Calculated properties

Task: estimate the rev-vdW-DF2 result for the reaction CH3C(CH)NCCH3* → CH3C(CH)N* + CH3C* on Si-terminated CoSi2(111) (remark: this method missed its lab check).
Answer: activation barrier relative to the adsorbed reactant 0.94 eV

Q: What does r2SCAN+rVV10//rev-vdW-DF2 give for splitting of CHCHCCHCHCHC* into co-products CCHCHCHC* and C2H2* on the (111) face of rhodium (remark: the same calculation in rev-vdW-DF2 missed its lab check; the slab's lower magnetic state isn't used)?
A: The activation barrier relative to the adsorbed reactant is 1.16 eV.